{"compound": "Ti3InB", "space_group": "Pm-3m", "system": "(100) surface", "method": "r2SCAN", "remark": "on the Ti2B side of (100), with the saddle 0.57 eV below the gas", "r2SCAN activation energy for NH₃ dissociation from the gas phase [eV]": 0.00}
{"compound": "Sr₃FeN₃", "space_group": "#176", "system": "(101̄1) facet", "method": "r2SCAN", "remark": "on (10−11), with the saddle 0.71 eV below the gas", "r2SCAN activation energy for NH₃ dissociation from the gas phase [eV]": 0.00}